Computed values

amorphous ternary oxide containing indium and zinc in a mole ratio of 1 to 1, Zn atom (bonded to 4 O; 3.48 Å from the defect) at an O vacancy holding two H (charge 0; as two H on metals; the missing O was bonded to 3 In and 1 Zn; nearest metals Zn at 1.9 Å, In at 2.1 Å, In at 2.2 Å, In at 2.7 Å and Zn at 3.2 Å) | HSE06 on r2SCAN geometries (remark: such values missed their lab check; a learned potential made the glass) | quadrupole coupling C_Q of ⁶⁷Zn 16.9 MHz